Simulation summary

PBE+D3(BJ) gives NbWMo$_{2}$S$_{8}$ (Pmm2) (-1% uniaxial strain along [100]) a ΔE vs. the undeformed cell of 1.275 meV/atom and a uniaxial normal stress (compression negative) of -2.200 GPa. SevenNet-l3i5 (machine-learned potential) predicts that GeSiCSn (Pmn2$_{1}$) (-1.5% uniaxial strain along [100]) has a ΔE vs. the undeformed cell of 1.802 meV/atom and a uniaxial normal stress (compression negative) of -2.237 GPa.